Calculated properties

With r²SCAN+rVV10, we obtain for CuBi2CrO6 [C2/m] a DOS within ~0.4 eV of E$_F$ of 0.247 states/eV per atom, a spin polarization near E$_F$ of 96.02 % and a largest single-site spin moment (m$_{max}$) of 1.976 Bohr magnetons.